DFT results

| Crystal | Symmetry | Case | Functional | Remark | Result |
|---|---|---|---|---|---|
| InGaZnO$_4$ | P2/m | native gallium interstitial ($\mathrm{Ga_{i}}$), Ga and Zn ordered in rows, charge +2, spin 1/2, about Cs symmetry, nucleus: O with 1 Zn at 2.04 Å and 3 In at 2.10 to 2.16 Å, 2.1 Å from the atom with the most spin, mean of 2 alike | HSE06 | this charge is never the stable one | ¹⁷O principal hyperfine coupling constant (smallest in magnitude) -61.7 MHz; principal component of A(¹⁷O) with the second-largest magnitude -61.9 MHz; principal component of A(¹⁷O) with the largest absolute value -99.5 MHz; core-polarisation term of the isotropic ¹⁷O HFCC 9.43 MHz |
| adsorbed Ir cluster of size n = 2 on Cu(111) | - | unreacted with the surface | RPBE | the same calculation in r2SCAN+rVV10 missed its lab check | energy of the heaped or upright form less the flat-lying form 1.71 eV |
| ZrO$_2$ (monoclinic, P21/c) | - | clamped to the polar phase's (011) plane at 0% biaxial strain, in its own lowest orientation | r2SCAN | not checked against measurements | short lattice constant of the pseudocubic cell 5.127 Å; intermediate axis length of the pseudocubic unit cell 5.286 Å; longest pseudocubic lattice parameter 5.435 Å |
| lone O atom on a substrate-free monolayer of hexagonal BN with one vacant B site | - | - | r2SCAN+rVV10 | barely checked against measurements | atomic binding energy at the strongest binding site (free-atom reference, exothermic positive) 5.09 eV; energy relative to ½ O2 (at its deepest site) -2.28 eV; energy relative to an adatom on the pristine sheet (at its deepest site) -3.54 eV |
| layer of adsorbed C5H7O2 on a Rh(111) slab | - | 1.01 nm² cell, acac: acetylacetonate | rev-vdW-DF2 | - | work function Φ at 1.0 nm⁻² 4.74 eV; q$_{Bader}$ per adsorbate (average, 1.0 nm⁻²) -0.73 e; work function Φ at 2.0 nm⁻² 4.39 eV; q$_{Bader}$ per adsorbate (average, 2.0 nm⁻²) -0.77 e; work function Φ at 3.0 nm⁻² 3.52 eV; q$_{Bader}$ per adsorbate (average, 3.0 nm⁻²) -0.65 e |
| amorphous In-Ga-Zn oxide (In:Ga:Zn = 1:2:1) | - | O atom (bonded to 1 In and 2 Ga; 3.25 Å from the defect) (the higher in coupling of 2 such) at an O vacancy (charge +2; the missing O was bonded to 2 In and 1 Ga; nearest metals Ga at 2.0 Å, In at 2.0 Å, In at 2.9 Å, In at 3.4 Å and Ga at 3.5 Å) | HSE06 on r2SCAN geometries | such values missed their lab check; a learned potential made the glass; includes a lasting rearrangement of the glass | ¹⁷O quadrupole coupling constant (C_Q) 6.38 MHz |
| Ag | Fm-3m | Ta on Ag's site at the intrinsic stacking fault on (111) | r2SCAN | this method missed its lab check | change in fault energy per 1% of sites, estimated for a dilute random solid solution 4.1 mJ/m² |
| Si–O bond cleavage in SiF$_3$-OAs(OH)$_2$ (a cluster model of As-doped oxide) by OH⁻ in aqueous solution | - | 3 further explicit waters, etchant at 1 mol/L, associative path | ωB97M-V/SMD//B3LYP-D4 | this method missed its lab check | G$_{rel}$ of the reactant complex (RC) at 25 °C, with the infinitely separated reactants set to zero -15.4 kJ/mol; ΔG‡(TS1) vs. separated reactants (Si–O formation + H transfer, 25 °C) -0.5 kJ/mol; G(first intermediate, adduct) − G(separated reactants) at 25 °C -75.1 kJ/mol; Gibbs free energy of TS2 (Si–O bond formation) relative to the separated reactants at 25 °C -37.1 kJ/mol; free energy of intermediate 2 (an adduct) with respect to the isolated reactants at 25 °C -43.4 kJ/mol; relative free energy of TS3 (3 H transfers, 25 °C, isolated reactants = 0) -9.7 kJ/mol |